First-principles data

Cu substituting for Mn in V2MoMn (P4/mmm) (1 in 8) was studied in PET-OMat-S (machine-learned potential), where its substitution energy equals 0.89 eV.

An As-for-vanadium substitution in O4VY (I41/amd) (1 out of 8) was studied in DFT (PBEsol), where its substitution energy equals 3.80 eV.

Ga substituting for In (11-fold site) in Ni4Ag3In3 (P-3m1) (1 in 9) was studied in DFT (PBEsol), where its substitution energy equals -0.05 eV.

A Ga-for-In substitution in In2O5Sn (Cmcm) (1 out of 8) was studied in HSE06 hybrid DFT, where its substitution energy equals -0.47 eV.

Within BEEF-vdW, a N-for-O substitution in NiO6RaSrW (F-43m) (1 out of 24) (remark: not the ground state; doubtful: it includes the strain energy of another functional's geometry) is found to have a substitution energy of 4.50 eV.

A Pt-for-Pd substitution in In7Pd3 (Im-3m) (1 out of 12) was studied in PET-OMat-S (machine-learned potential), where its substitution energy equals -0.18 eV.

A Hf-for-Ir substitution in A15 IrMo3 (1 out of 8) was studied in GAM (remark: doubtful: it includes the strain energy of another functional's geometry), where its substitution energy equals 0.64 eV.

A Mg-for-In substitution in Ag2InY5 (I4/mcm) (1 out of 4) was studied in r2SCAN meta-GGA, where its substitution energy equals 1.50 eV.

Within optB86b-vdW, a C-for-Se substitution (site 1 of 2) in GaSe (P-6m2) (1 out of 16) (remark: doubtful: it includes the strain energy of another functional's geometry) is found to have a substitution energy of 3.87 eV.

As substituting for Se (site 1 of 4) in TiZr2TaSe8 (C2/m) (1 in 16) was studied in MS1 (remark: doubtful: it includes the strain energy of another functional's geometry), where its substitution energy equals 1.10 eV.

I substituting for Te (4-fold site) in Sc3Te4 (Pbam) (1 in 16) was studied in BLYP (remark: doubtful: it includes the strain energy of another functional's geometry), where its substitution energy equals 0.46 eV.

Nb substituting for Ir in Ca4IrO6 (R-3c) (1 in 4) was studied in mBEEF (remark: doubtful: it includes the strain energy of another functional's geometry), where its substitution energy equals -7.02 eV.

A Sn-for-P substitution (next to 4 In) in AlIn7P2Sb6 (Pm) (1 out of 4) was studied in HSE06 hybrid DFT (remark: doubtful: it includes the strain energy of another functional's geometry), where its substitution energy equals 0.88 eV.

Within r2SCAN meta-GGA, Cd substituting for In in InGa3 (P4mm) (1 in 8) (remark: doubtful: it relaxed to a cell whose proportions differ from the given one's by over 8%) is found to have a substitution energy of -0.40 eV.

Within r²SCAN+D3(BJ)-ATM, a Ca-for-Pt substitution in fluorite-type PtSn2 (1 out of 8) (remark: doubtful) is found to have a substitution energy of 2.60 eV.

Mo substituting for V in VNbCSn (P-3m1) (1 in 8) was studied in PET-OMat-S (machine-learned potential), where its substitution energy equals 0.64 eV.